Computed values

With r²SCAN, we obtain for the monoclinic ordered Ta2.5Nb0.5C2 (11-2) surface in C2/m a work function of 3.96 eV.

With r²SCAN, we obtain for the (121) surface of Zr2AlSi2 in Immm a surface energy σ of 1.40 J/m^2.

With r²SCAN+rVV10, we obtain for monoclinic MgHg2Te3 in Cc a volume of 34.3 Å³ per atom.

With r²SCAN, we obtain for cubic LiNiRuSi in F-43m a total magnetic moment per atom of 0.00 μB/atom.